Simulation summary

compound & symmetry & system & theory & d$_{min}$(S-Mo) [Å] & separation of the sulfur atom from the closest ideal S-neighboring molybdenum lattice site [Å] & jump length λ of the sulfur atom [Å] \\
\hline
molybdenum & Im$\bar{3}$m & $\mathrm{S_{i}}$ migration, at the highest saddle for diffusion in three dimensions, S next to 6 Mo & DFT-r2SCAN & 2.17 & 1.73 & 0.73 \\